Computed values

DFT (PBEsol) gives the band of the antisymmetric deformation of CH3 bonded to Si (2 modes per cell) at the reacting site after the step SiH3CH3(g) → SiH2CH3* + H* (at an adatom and the nearest rest atom (bare Si and bare Si)) on clean Si(111)-2×2 with adatoms (1.5 nm² cell) (remark: the product may have lower forms) a harmonic wavenumber (intensity-weighted mean) of 1373 cm-1.